Q: What does r2SCAN+rVV10 give for triclinic Ag2CdSnTe2Se2 [P1, no. 1] (temperature: 300)?
A: The highest principal lattice thermal conductivity (LTC) at 300 K from an r2SCAN phonon BTE calculation is 0.65 W/(m·K), the direction-averaged phonon thermal conductivity of the isotopically pure crystal at 300 K from the Boltzmann transport equation with r2SCAN is 0.62 W/(m·K), the fractional four-phonon contribution to the inverse lifetime of heat-carrying phonons at 300 K from Boltzmann transport theory at the r2SCAN level is 34.7 %, the thermal-conductivity-weighted median phonon mean free path at 300 K from r2SCAN BTE calculations is 13.0 nm, the aa component of the lattice thermal conductivity tensor at 300 K (BTE with r2SCAN force constants) is 0.63 W/(m·K) and the component of the lattice thermal conductivity tensor along b at 300 K (DFT-r2SCAN, BTE) is 0.62 W/(m·K).

Task: estimate the r²SCAN result for Mg3SeS2 [P-3m1] (temperature: 300).
Answer: highest principal lattice thermal conductivity (LTC) at 300 K from an r2SCAN phonon BTE calculation 6.08 W/(m·K), direction-averaged phonon thermal conductivity of the isotopically pure crystal at 300 K from the Boltzmann transport equation with r2SCAN 5.89 W/(m·K), fractional four-phonon contribution to the inverse lifetime of heat-carrying phonons at 300 K from Boltzmann transport theory at the r2SCAN level 11.6 %, thermal-conductivity-weighted median phonon mean free path at 300 K from r2SCAN BTE calculations 14.1 nm, aa component of the lattice thermal conductivity tensor at 300 K (BTE with r2SCAN force constants) 6.08 W/(m·K) and component of the lattice thermal conductivity tensor along b at 300 K (DFT-r2SCAN, BTE) 6.08 W/(m·K)

Task: estimate the r2SCAN+rVV10 result for rhombohedral Cd4TeSe3 [R3m, no. 160].
Answer: highest principal lattice thermal conductivity (LTC) at 300 K from an r2SCAN phonon BTE calculation 3.69 W/(m·K)

Q: What does r²SCAN give for orthorhombic ZnCrO4 [Cmcm, no. 63]?
A: The highest principal lattice thermal conductivity (LTC) at 300 K from an r2SCAN phonon BTE calculation is 6.01 W/(m·K).